DFT results

## ordered Ge0.375Sn0.125Si0.5 in Cm, No. 8
GFN1-xTB (tight binding) results
energy relative to the composition-weighted average of Ge3Si5 and Ge3Sn5 in their I-42m forms: -25.12 meV atom⁻¹